Simulation summary

harmonic transition-state theory on optB88-vdW//rev-vdW-DF2 run on ligand transfer from Al(CH3CH(CH2)CH3)3Cl* to Ta(CH3)3Cl* giving Al(CH3CH(CH2)CH3)2Cl* and Ta(CH3CH(CH2)CH3)(CH3)3Cl* on Al-terminated Al3Ta(110) (remark: the same calculation in rev-vdW-DF2 missed its lab check on barriers; a pose with a barely broken bond is lower) finished: common logarithm of the rate constant of the back reaction in s⁻¹ per site, at 300 °C and unit coverages = -1.5
r²SCAN ΔSCF on r²SCAN+rVV10 geometries run on pristine RuAl (110) facet, Cl atom (bonded to P, and to Ru of the surface) of intact adsorbed PCl3, areal coverage of 1.00 per square nanometer (remark: its lab check passed, but had no case like this; at best metastable, as a reacted form is lower) finished: BE(Cl 2p3/2) relative to the Fermi edge with single-line experimental calibration = 198.79 eV